Calculated properties

r2SCAN+U predicts that triclinic Li$_{2}$O$_{12}$V$_{5}$ (P1, triclinic) has an E$_{f}$ of -2.39 eV per atom.